## 4H-ZnS
r2SCAN results
electron effective mass m*: 0.19 m0
measured: ZnS (hexagonal (C6v)): electron mass 0.28 m_e (single crystal)

## ZrIn2Cl6 (P-31m, trigonal)
r2SCAN results
remark: doubtful
electron effective mass m*: 1.96 m0

## SnBaO3 (P2_1/m, monoclinic)
r2SCAN results
electron effective mass m*: 0.47 m0
measured: SnBaO3 (Pm-3m): electron mass 0.4 m_e (film, 298 K, La-doped, epitaxial on (001) SrTiO3, from thermopower vs carrier density)

## tetragonal WO3 (P4/ncc), -1.5% uniaxial strain along [001]
WC results
remark: doubtful: the cell's symmetry or starting geometry may have kept it from a lower structure
electron effective mass m*: 0.22 m0
measured: unstrained WO3 (P21/c): electron mass 0.9 m_e (298 K, approximate value)

## Hg4Zn2SSe5 (P3m1, trigonal)
MVS results
electron effective mass m*: 0.10 m0

## RbCl2 (I4/mmm, tetragonal), ε_biax = +3% in the (110) plane
HSE06 results
electron effective mass m*: 1.51 m0

## Na2H16SO12 (P-1, triclinic)
r²SCAN+D3(BJ) results
remark: doubtful: the cell isn't fully relaxed
electron effective mass m*: 0.52 m0

## open-framework Si (Si24) (Cmcm, orthorhombic), +0.8% [001] uniaxial strain
MS0 results
electron effective mass m*: 0.32 m0
measured: unstrained Si (phase not stated): electron mass 0.19 m_e (smallest effective mass)

## Al3Ga4P2As5 (Imm2, orthorhombic)
PBEsol results
electron effective mass m*: 0.13 m0

## PoBiBr (P3m1)
rev-vdW-DF2 results
electron effective mass m*: 0.11 m0

## CaGeCl4 (C2/m, monoclinic)
rev-vdW-DF2 results
electron effective mass m*: 0.68 m0

## C4H10F4GeS2 (P21/c), at 6 GPa
MS0 results
electron effective mass m*: 1.84 m0

## LiIBr2 (R-3m, rhombohedral)
r2SCAN results
electron effective mass m*: 0.37 m0

## Cu3Na3P2S8 (P1, triclinic)
r2SCAN results
electron effective mass m*: 0.36 m0

## cubic TiBaO3 (Pm-3m, cubic), at 12 gigapascals
r2SCAN results
electron effective mass m*: 0.60 m0
measured: TiBaO3 (P4mm) at ambient pressure: electron mass 6.5 m_e

## Ga2BPAs2 (Imm2)
vdW-DF-cx results
electron effective mass m*: 0.31 m0

## 4H-GaSe, +2.4% [11-20]/[0001] shear strain
rev-vdW-DF2 results
electron effective mass m*: 0.10 m0
measured: unstrained GaSe (phase not stated): electron mass 1.6 m_e (along c, indirect-gap conduction band minimum)

## TiGeO4 (I-4, tetragonal), ε_biax = +1.5% in the (001) plane
PBEsol results
electron effective mass m*: 2.34 m0

## wolframite-type TaGaO4, ε_biax = +1% in the (010) plane
PBEsol results
electron effective mass m*: 0.91 m0

## PbBi2Te2Se2 (P2/m), -1.5% uniaxial strain along [100]
r²SCAN+rVV10 results
electron effective mass m*: 0.25 m0

## AuNa3Te2 (I4_132, cubic), +2.4% [111] uniaxial strain
PBEsol results
electron effective mass m*: 0.25 m0

## Al7InAs8 (Pmm2, orthorhombic)
PBEsol results
remark: doubtful
electron effective mass m*: 0.35 m0

## SeS (P1)
rev-vdW-DF2 results
remark: doubtful: it relaxed to a cell whose proportions differ from the given one's by over 8%
electron effective mass m*: 0.26 m0

## ScCsS2 (P6_3/mmc, hexagonal), at 1.5 gigapascals
HSE06 results
electron effective mass m*: 0.50 m0